Ba3Bi2O (space group Cmcm, No. 63) / r2SCAN+rVV10 / theoretical energy gap 0.0 eV